formula  system  method  remark  result
amorphous SiO2 with 4.1 Si-CH3 per nm²  reaction MoOCl4 → MoOCl4* (with its Mo=O added across a bond of the surface's Si, which opens), 1.45 nm² cell  rev-vdW-DF2//r²SCAN+rVV10  r2SCAN+rVV10 missed its lab check on barriers; an unconfirmed saddle; may include the release of crowding strain; one patch of a glass that a learned potential made; the slab may have a lower form  surface reaction barrier starting from the adsorbed state 1.41 eV; transition-state energy referenced to the reactants at infinite separation 0.89 eV
hydroxylated m-ZrO₂(1̄11), bridging OH coverage 4.5 nm⁻²  reaction butanal → butanal* (bound by its C and its O), A = 1.33 nm² per cell  r²SCAN+rVV10  this method missed its lab check on barriers; includes a rearrangement of the surface  surface reaction barrier starting from the adsorbed state 0.09 eV
H-terminated Si(001)-(2×1)  reaction SiH3CH3(g) + H* → SiH2CH3* + H2(g) (exchange with a surface group; the two bonds swap partners) at a surface Ge atom next to Si, in-plane supercell area of 2.36 nm²  RPBE//r²SCAN+rVV10  not checked against measurements  E_act (adsorbed reactants → TS) 1.94 eV; E(TS) − E(separated reactants) 2.15 eV; overall E_a (max. rise from any state to a later state, incl. desorption) 2.15 eV
Cu2O(100) with 5.6 bridging OH per nm² (a model of copper's native oxide)  reaction OH* + BuSH → SBu* + H2O (BuSH = butanethiol), 1.43 nm² cell  rev-vdW-DF2//r²SCAN+rVV10  r2SCAN+rVV10 missed its lab check on barriers  surface reaction barrier starting from the adsorbed state 0.56 eV; transition-state energy referenced to the reactants at infinite separation -0.10 eV
(0001) surface of β-Si₃N₄ terminated by NH₂ (6.0 nm⁻²) and NH (6.0 nm⁻²)  etch step (*N)2(*NH)Si(OH) + HF(g) + H2O(g) → (*N)2(*NH)SiF + H2O(g) + H2O(g) (HF replacing OH, with H2O as the proton's relay), simulation cell of 1.50 nm²  HSE06-D3(BJ)//r²SCAN+rVV10 with a ωB97M-V cluster correction  r2SCAN+rVV10 missed its lab check on barriers; a higher saddle may lie on the way  E_act (adsorbed reactants → TS) 1.74 eV; ΔE‡ measured from the separated reactants 0.53 eV; reverse barrier from the adsorbed products 1.72 eV
RuAl(110) with 1.0 Cl per nm² on its terrace  etch step *AlCl2 + *Cl → AlCl3(g) (the Al is an adatom, and takes Cl from the terrace), 1.00 nm² cell  r²SCAN+rVV10  not checked against measurements; r2SCAN+rVV10's magnetism here may be an artefact  E_act 0.21 eV; reverse barrier from the adsorbed products 0.10 eV; overall activation barrier including product desorption (maximum energy increase from any state to a subsequent one) 2.67 eV
otherwise hydrogen-terminated Si(001) 2x1 surface with non-rebonded SB-type steps  reaction Si2H6(g) → Si2H5* + H* (dissociative adsorption) at two neighbouring atoms of a step's edge (bare Si and bare Si), A = 4.73 nm² per surface cell  HSE06-D3(BJ)//r²SCAN+rVV10  r2SCAN+rVV10 missed its lab check on barriers; a spin crossing wasn't calculated; its electronic state is in doubt  barrier height referenced to the adsorbed state 0.18 eV; apparent barrier referenced to separated reactants -0.43 eV; reverse barrier height E_b,rev 2.27 eV; effective energy barrier (largest climb from any state to any later state on the path) 0.18 eV
stepped 4H-SiC(0001) surface with bilayer steps, H-terminated except at the reaction site  reaction SiH2Cl* + H* → SiH2* + HCl(g) (elimination from an adsorbed fragment; the group's Cl leaves with the other site's H) at an atom of a step's edge and the lower terrace's nearest (C-SiH2Cl and Si-H), A = 2.62 nm² per surface cell  r²SCAN+rVV10  not checked against measurements; the reference surface relaxed to a lower form  E_act 2.46 eV; reverse barrier from the adsorbed products 1.01 eV
tetragonal SrTiO₃(001) exposing a bare SrO surface plane  etch step CF4(g) → CF3 (on 1 O and 1 Sr) + F (on 4 Sr and 1 Ti) (CF4 breaking its C-F bond), surface area of 1.21 nm² per cell  HSE06-D3(BJ)//r²SCAN+rVV10  not checked against measurements  E(TS) − E(adsorbed state) 1.80 eV; energy of the TS referenced to the separated reactants 1.53 eV; transition-state energy relative to the final state, E_TS − E_FS 4.77 eV; overall activation barrier (maximum energy increase from any state to a subsequent one) 1.80 eV
GaN(101̄0) surface without adsorbates  reaction Al(CH3)3(g) → Al(CH3)2* + CH3* (dissociative adsorption; Al(CH3)2 goes to the N atom and CH3 to the Ga atom) at two top atoms that surface each other across a trough (bare Ga and bare N), A = 1.32 nm² per surface cell  HSE06-D3(BJ)//r²SCAN+rVV10  r2SCAN+rVV10 missed its lab check on barriers  barrier height referenced to the adsorbed state 0.08 eV; apparent barrier referenced to separated reactants -2.20 eV; reverse barrier height E_b,rev 0.40 eV
otherwise clean Si(001)-2×1 with one Sb atom in the nearest top site of the same kind that isn't bonded to the site  reaction Cl* + H* → HCl(g) (recombinative desorption) at the two atoms of one dimer (Si-Cl and Si-H), A = 2.36 nm² per surface cell  RPBE//r²SCAN+rVV10  r2SCAN+rVV10 missed its lab check on barriers; the saddle may be that of another motion  E_act 2.43 eV; reverse barrier from the adsorbed products 0.00 eV; effective energy barrier including the desorption step (largest climb from any state to any later state) 2.43 eV
a-Al₂O₃ slab with 7.2 surface OH per nm²  reaction O-H* + Ru(C6H6)(chd) → O-Ru(C6H6)(chd·H)* (Ru(C6H6)(chd) = (benzene)(1,3-cyclohexadiene)ruthenium), A = 1.11 nm² per cell  rev-vdW-DF2//r²SCAN+rVV10  r2SCAN+rVV10 missed its lab check on barriers; a lower path may exist; includes a surface proton's move; one patch of a glass that a learned potential made; other bonds change too; the slab has a lower form  surface reaction barrier starting from the adsorbed state 0.90 eV